Calculated properties

Calculations on niobium diffusion in the Ru lattice with r2SCAN (remark: this method missed its lab check) yield an energy of Nb in the substitutional position above its ground-state configuration there of 0.00 eV and a relative energy of the substitutional Nb–vacancy pair on Ru sites, referenced to the most stable Nb state there of 2.68 eV.